SiO2 on Si3N4, added As atom (bonded to 1 O at 1.80 Å and 2 N at 1.81 to 2.04 Å; 0.4 Å into the amorphous Si3N4 from the interface) at a Si dangling bond (backed by two N and one O) with As in place of the Si (charge 0; 0.4 Å into the amorphous Si3N4 from the interface) in a stack | HSE06 (remark: one small model of the interface) | ground-state intrinsic atomic orbital charge q_IAO of As 1.13 e